Calculated properties

compound  symmetry  method  remark  net magnetic moment μ [Bohr magnetons per atom]
hexagonal CaPdP  No. 194  DFT-r2SCAN  -  0.00
CsHgAlTe3  C2/m  r²SCAN+rVV10  -  0.00
hexagonal InHfS2  No. 194  DFT-r2SCAN  the magnetic order is undecided  0.00
Li3HS  Pm-3m  r²SCAN+D4  -  0.00